LaYSe4 (C2/m) | HISS | V/N 28 A^3/atom
Ba2MnZn2As2O2 (I4/mmm), biaxially strained by -1% in the (001) plane | PBEsol | V/N 18 A^3/atom